## ruthenium(0001) carrying a quarter monolayer of oxygen in hcp hollows, (2×2), band of the symmetric Ti-O stretch of O bonded to three Ru and Ti (mixed with the Ru-O stretch of O bonded to three Ru and Ti; one mode per cell) at the reacting site after the step Ti(NMe2)4 → Ti(NMe2)3* + NMe2*, 1.0 nm² per periodic cell
r²SCAN+rVV10 results
remark: not checked against measurements; the product may have lower forms
absolute IR intensity A per cell (E-field perpendicular to the surface): 30 km/mol

## step Rh(acac)3* → Rh(CH3C(O)CHC(CH2)O)(acac)2* + H* on the (211) face of rhodium precovered by 1.1 acetylacetonate adsorbates per nm², 1.78 nm² cell, acac: acetylacetonate
harmonic transition-state theory on r²SCAN+rVV10//rev-vdW-DF2 results
remark: the same calculation in rev-vdW-DF2 missed its lab check on clean surfaces' barriers; the barrier may be too high, as the path starts above the reactants' lowest state; the slab's lower magnetic state isn't used; may be too fast, as any rise to the separated fragments isn't counted
log10 of the forward rate constant in s⁻¹ at 200 °C: 8.4
log10 of the forward rate constant in s⁻¹ at 300 °C: 8.9
log10 of the forward rate constant in s⁻¹ at 400 °C: 9.3

## amorphous In-Zn-O with In:Zn = 1:2, O atom (bonded to 2 In and 2 Zn; 3.26 Å from the defect) at an O vacancy (charge 0; the missing O was bonded to 2 In and 2 Zn; nearest metals Zn at 2.1 Å, Zn at 2.2 Å, In at 2.3 Å, In at 2.6 Å and Zn at 3.3 Å)
HSE06 on r²SCAN geometries results
remark: such values missed their lab check; a learned potential made the glass
NQCC C_Q for ¹⁷O: 1.05 MHz

## reaction MoH(NH3)Cp2* → Mo(NH3)Cp2* + H* on Mo/N-terminated β-Mo2N(001)
RPBE//rev-vdW-DF2 results
remark: an adsorbate's ring lies on the surface, and has nearly left its metal
reaction barrier measured from the adsorbed reactant: 0.28 eV